First-principles data

1. K3CdH5 (space group No. 140): GGA-PBEsol Debye characteristic temperature from elastic data 282.7 K
2. YInV2O8 (space group No. 119): HSE06 computed largest gap near E_F 4.186 eV, computed gap between the highest occupied and lowest unoccupied levels 4.186 eV